trigonal La2O2Se(01-11) with an orthorhombic LaAsTe(001) overlayer by r2SCAN+rVV10 with HSE06 band edges → valence band offset Ev(film) − Ev(substrate) 1.42 eV, conduction band offset Ec(film) − Ec(substrate) -1.38 eV
NbB2/InP(001) Schottky junction by r2SCAN with HSE06 band edges (remark: this method failed a lab check: a barrier's change between two contacts on one III–V crystal; this method failed a lab check: a barrier's change between two nitrides or other such compounds on Si or Ge) → electron injection barrier 0.237 eV, hole injection barrier 1.10 eV
P4/mbm Nb3B2(110) on C2/c Y2SiO5(20-1) by r2SCAN+rVV10 (remark: this method failed a lab check: work of separation) → ideal work of separation (W_sep) 1.78 J/m²
PuBr3-type DyCl3(001) with a cubic SnTe(110) overlayer by r2SCAN+rVV10 with HSE06 band edges (remark: 4f levels left out) → valence band offset Ev(film) − Ev(substrate) 4.32 eV, conduction band offset Ec(film) − Ec(substrate) -0.207 eV
tetragonal Ba2ZnN2(110) with a zircon-type ZrSiO4(100) overlayer by r2SCAN+rVV10 with HSE06 band edges → valence band offset Ev(film) − Ev(substrate) -5.07 eV, conduction band offset Ec(film) − Ec(substrate) 0.235 eV
ZrS3 on ZrNCl by r2SCAN+rVV10 with HSE06 band edges (remark: this method failed a lab check: barrier for holes) → valence band offset Ev(bottom layer) − Ev(top layer) -0.777 eV
tetragonal PtS(101) with an antiperovskite Sr3BiN(110) overlayer by r2SCAN+rVV10 → ideal work of separation (W_sep) 1.35 J/m², shortest nearest-neighbor distance across the interface 2.91 Å, interface dipole potential step ΔV -3.27 eV
tetragonal NiF2(101) with a tetragonal La2Pd2O5(110) overlayer by r2SCAN+rVV10 with HSE06 band edges → valence band offset Ev(film) − Ev(substrate) 2.43 eV, conduction band offset Ec(film) − Ec(substrate) -0.702 eV
fcc Co(111) with a cubic TiW(111) [bcc (111)] overlayer by r2SCAN+rVV10 → ideal work of separation (W_sep) 4.66 J/m², shortest nearest-neighbor distance across the interface 2.47 Å, work function difference (film minus the substrate) -0.991 eV
orthorhombic ZnSb(100) with a fcc Au(111) overlayer, lattice match 3 by r2SCAN+rVV10 → shortest nearest-neighbor distance across the interface 2.54 Å, interface dipole potential step ΔV 0.500 eV
cubic Rb2O(110) with a cubic ZrRh3(110) overlayer, lattice match 2 by r2SCAN+rVV10 → shortest nearest-neighbor distance across the interface 1.98 Å, interface dipole potential step ΔV 3.00 eV
rhombohedral CdCN2(01-12) with an orthorhombic Ru4Si3(010) overlayer by r2SCAN+rVV10 → shortest nearest-neighbor distance across the interface 1.83 Å, interface dipole potential step ΔV 0.945 eV